At the GGA-PBEsol level, Cd_V in calcium metavanadate (C2/m, no. 12) (1 in every 6 substituted) shows a total magnetization of the cell of 3 μB and a maximum atom-resolved spin moment of 1.012 μB.
At the r2SCAN+D3(BJ)-ATM level, neutral V_Mg (site 1 of 2) in magnesium cadmium zinc oxide (Mg₂CdZn₃O₆) (Pm, no. 6) (24 atoms per supercell) shows a total magnetization of the cell of 2 μB and a maximum atom-resolved spin moment of 0.406 μB.
According to GGA-PBEsol, Re_Ge in double perovskite MgLa₂GeO₆ (1 in every 4 substituted) has a total magnetization of the cell of 3 μB.
According to HISS, Cr_Mn (5-fold site) in manganese nitride (Mn₄N₃) (I4/mmm, no. 139) (1 in every 20 substituted) has a total magnetization of the cell of 1.665 μB and a maximum atom-resolved spin moment of 3.887 μB.
At the GGA-PBEsol level, neutral V_Cl (site 1 of 3) in potassium manganese trichloride (P1̄, no. 2) (30 atoms per supercell) shows a total magnetization of the cell of 0.952 μB and a maximum atom-resolved spin moment of 4.138 μB.
At the OFR2 level, Re_Ge in GeAs₂Te₄ (R3̄m, no. 166) (1 in every 4 substituted) (remark: doubtful: the moment doesn't fit the electron count, so bands are partly filled on this k-mesh) shows a total magnetization of the cell of 1.289 μB and a maximum atom-resolved spin moment of 0.954 μB.
According to HISS, Mn substituting for Cu in UCuPO (P4/nmm) (1 in 8) has a total magnetization of the cell of 20.69 μB and a maximum atom-resolved spin moment of 3.595 μB.
According to PBEsol+U, Zn substituting for Zr in ZrGeO4 (I41/a) (1 in 8) has a total magnetization of the cell of 1.997 μB and a maximum atom-resolved spin moment of 0.158 μB.
At the N12 level, Cr_Cu in chalcopyrite copper gallium ditelluride (1 in every 10 substituted) shows a total magnetization of the cell of 4.952 μB and a maximum atom-resolved spin moment of 3.809 μB.
At the DFT-LDA level, Cl_S (site 1 of 4) in zirconium titanium vanadium sulfide (Zr₂TiVS₈) (P3̄m1, no. 164) (1 in every 24 substituted) (remark: doubtful: the moment doesn't fit the electron count, so bands are partly filled on this k-mesh) shows a total magnetization of the cell of 3.625 μB and a maximum atom-resolved spin moment of 1.067 μB.
According to r2SCAN+rVV10, NiBF₅ (C2/c, no. 15) has a total magnetization of the cell of 8 μB and a maximum atom-resolved spin moment of 1.765 μB.
According to r²SCAN, Cl_Se (site 1 of 5) in Hf₃ZrS₃Se₅ (P1, no. 1) (1 in every 10 substituted) (remark: doubtful) has a total magnetization of the cell of 0.293 μB and a maximum atom-resolved spin moment of 0.073 μB.
According to mTASK, C_N in PNO (P3₂, no. 145) (11.1% C doping) has a total magnetization of the cell of 0.998 μB and a maximum atom-resolved spin moment of 0.418 μB.
According to HSE, neutral V_F (site 1 of 2) in CsH₄AlO₂F₄ (C2/c, no. 15) (24 atoms per supercell) has a total magnetization of the cell of 1 μB and a maximum atom-resolved spin moment of 0.045 μB.
According to r²SCAN, Cu_Cd in magnesium cadmium zinc oxide (Mg₂CdZnO₄) (I4̄2m, no. 121) (1 in every 8 substituted) has a total magnetization of the cell of 1 μB.
According to HSE, Se substituting for I (5-fold site) in K2PtI6 (P4/mnc) (1 in 24) has a total magnetization of the cell of 1 μB and a maximum atom-resolved spin moment of 0.499 μB.